[HSE] Ca6TeS4 (space group Cmcm): computed electronic band gap = 0.0 eV
[r²SCAN] Pd₅Cu₄Au (space group P4/mmm): bulk resistivity times mean free path along the axis where the product is largest = 12.2 ×10⁻¹⁶ Ω m²
[r²SCAN] ZrNi3 (space group R-3m): average net Bader charge per Zr atom = 1.61 e, average net Bader charge per Ni atom = -0.54 e
[r²SCAN] Pb8Te (space group I4/mmm) (remark: elastically unstable): elastic constant C11 = 40.5 GPa, elastic constant C12 = 44.1 GPa, elastic constant C13 = 39.5 GPa, elastic constant C33 = 51.6 GPa, elastic constant C44 = 4.4 GPa, elastic constant C66 = -2.7 GPa
[r2SCAN+U+rVV10] TiGeO3 (space group R-3): atomic volume = 14 Å3/atom
[r2SCAN+rVV10] vacancy-ordered double perovskite Rb₂TiBr₆: minimum titanium–bromine bond distance d_min = 2.51 Å, minimum rubidium–bromine bond distance d_min = 3.68 Å
[r²SCAN] Na2CeCdO4 (space group P2/m): electron occupation of the 5d subshell per cerium atom = 1.5, centre of gravity of the occupied Ce 5d states with respect to the top of the valence band = -2.52 eV, electron occupation of the 4f subshell per cerium atom = 0.9, centre of gravity of the occupied Ce 4f states with respect to the top of the valence band = -1.01 eV, electron occupation of the 4d subshell per cadmium atom = 10, centre of gravity of the occupied Cd 4d states with respect to the top of the valence band = -6.44 eV
[r2SCAN+SOC] TiCrFeAl (space group F4̄3m): spin magnetization = 0.66 T